DFT results

Task: estimate the r2SCAN on r2SCAN+rVV10 geometries result for a surface Ru atom (bonded to 9 Ru, and to Hf of the adsorbate; level with the adsorbate-free surface's top heavy atom) beside intact adsorbed HfI4 on bare Ru(0001) surface (at a coverage of 0.99/nm²) (remark: partly dissociated, with a bond stretched by over 18%).
Answer: Bader charge of Ru (ground state) -0.20 e and Bader charge of Ru (with the core hole, counting its charge) -0.47 e